Compound  Case  Theory  Result
6-atom magnesium nucleus on the clean monoclinic HfO2(-111) surface  energetically best mounded or standing shape  r2SCAN+rVV10  shortest Mg-Mg distance within the cluster 2.87 Å; shortest distance to a surface O atom 1.93 Å; net Hirshfeld spin moment on the cluster 0.3 μB; adhesion energy against the free cluster frozen in this shape (positive if bound) 5.70 eV
NiAl(110)-supported Mg_2 cluster (bare support)  most stable of the structures adsorbed flat  r2SCAN+rVV10  shortest Mg-Mg distance within the cluster 3.54 Å; shortest distance to a surface Ni atom 2.54 Å; net Bader charge on the cluster 2.18 e; net Hirshfeld spin moment on the cluster 0.4 μB; adhesion energy against the free cluster frozen in this shape (positive if bound) 3.90 eV